First-principles data

Formula	Symmetry	Method	Result
Sc4Bi2AsSe	P2/m	r²SCAN	atomic volume 24 A^3/atom
AgAsRb2S4	Fddd	r2SCAN+rVV10	splitting of the top two valence bands 0.00 eV